With r2SCAN+rVV10, we obtain for Ba2CuHfS5 [Cmc21] a heat of formation of -1.76 eV atom⁻¹.